First-principles data

Crystal; Space group; Theory; Energy of formation [eV per atom]
W3Ta; Cmmm; DFT-r2SCAN; -0.06
Ru2FeO6; P42/mnm; r²SCAN+U; -1.36
InY2Na3O6; C2/m; DFT-r2SCAN; -2.63
PbNaCsCl6; P312; r²SCAN+rVV10; -1.52
PtSc3C; Pm-3m; DFT-r2SCAN; -0.81
MnTa4; I4/m; DFT-r2SCAN; 0.00
Pt4IrMg5; P4/mmm; DFT-r2SCAN; -0.78
LaYS3; P21/m; r²SCAN+rVV10; -2.46